* ordered In0.25Al0.75As0.75Sb0.25 (R3m, No. 160): WC (remark: doubtful: it includes the strain energy of another functional's geometry) heat of formation -0.29 eV/atom
* Al2Ga2RhRu3Ta4 (Imm2, No. 44): HSE06 heat of formation -0.54 eV/atom
* Ba3Pd4Zn4 (I-43m, No. 217): r²SCAN heat of formation -0.52 eV/atom
* Cu4Pt (I4/mmm, No. 139): SevenNet-l3i5 (machine-learned potential) (remark: doubtful: it relaxed to a cell whose proportions differ from the given one's by over 8%) heat of formation -0.07 eV/atom
* Al2Se2S (P1): rev-vdW-DF2 (remark: doubtful: it includes the strain energy of another functional's geometry) heat of formation -0.96 eV/atom
* Ag3TeS3 (P21/m): r²SCAN heat of formation -0.03 eV/atom
* Bi3CuO6 (P2/m, No. 10): r²SCAN heat of formation -1.09 eV/atom
* Se3SiTl2 (P-1, No. 2): WC (remark: doubtful: it includes the strain energy of another functional's geometry) heat of formation -0.42 eV/atom
* Co2Ni4Pd3 (C2/m, No. 12): HSE06 (remark: doubtful: it includes the strain energy of another functional's geometry) heat of formation -0.17 eV/atom
* TaMoSe4 (Cm), sheet, 1 layer: r2SCAN+SOC (remark: doubtful: it includes the strain energy of another functional's geometry) heat of formation -0.82 eV/atom
* Ge3MgSr (Cmcm, No. 63): PET-MAD-S 1.6 (machine-learned potential) heat of formation -0.36 eV/atom
* Lu2Sc2CS3 (Cmmm): GGA-PBEsol heat of formation -1.69 eV/atom
* Ga4GeLaRhSi (P4mm, No. 99): LDA heat of formation -0.55 eV/atom
* CdTiTeO6 (P312): MACE-MPA-0+D3(BJ) (machine-learned potential) heat of formation -1.95 eV/atom
* In4GaB3Sb8 (P3m1): r2SCAN+rVV10 (remark: doubtful: it includes the strain energy of another functional's geometry) heat of formation 0.25 eV/atom
* CsLi3Ta4S12 (Im-3): MACE-MPA-0 (machine-learned potential) heat of formation -0.89 eV/atom
* CaSc2Zn9 (C2/m, No. 12): r²SCAN heat of formation -0.34 eV/atom
* LaScGa2 (P4/mmm): LDA heat of formation -0.62 eV/atom
* monoclinic O3W (P21/c, No. 14): HSE06 (remark: doubtful: it includes the strain energy of another functional's geometry) heat of formation -2.12 eV/atom [experimental value: formation enthalpy = -201.45 kcal/mol (298 K, yellow form)]
* BaCdS2 (Pnma): LDA heat of formation -1.58 eV/atom
* AuCaSnY (F-43m, No. 216): r²SCAN heat of formation -0.83 eV/atom
* S3SeTaW (Pm, No. 6), sheet, 1-layer-thick film: MACE-MPA-0 (machine-learned potential) (remark: doubtful: it includes the strain energy of another functional's geometry) heat of formation -0.88 eV/atom
* In5MgNi6 (C2/m, No. 12): r2SCAN+rVV10 (remark: doubtful: it includes the strain energy of another functional's geometry) heat of formation -0.15 eV/atom
* Ag2Ca3Ge4 (C2/m, No. 12): r²SCAN heat of formation -0.50 eV/atom
* Cd5S4SeTeZn (Pm, No. 6): GGA-PBEsol heat of formation -0.57 eV/atom
* Ba2NiZn (R3m): WC heat of formation -0.05 eV/atom
* BaNa2Se4Si (I-42m, No. 121): r²SCAN heat of formation -1.38 eV/atom
* Ba2Mg6Si3 (P-62m, No. 189): LAK heat of formation -0.21 eV/atom
* Rh2Ge (Pnma): HSE06 (remark: doubtful: it includes the strain energy of another functional's geometry) heat of formation -0.65 eV/atom
* ErAuSn (P63mc): r²SCAN heat of formation -0.91 eV/atom
* La3Si4Y (Amm2, No. 38): MACE-MPA-0 (machine-learned potential) heat of formation -0.75 eV/atom
* ClH2O2Tb (P21/m, No. 11): GGA-PBEsol (remark: not the ground state) heat of formation -2.13 eV/atom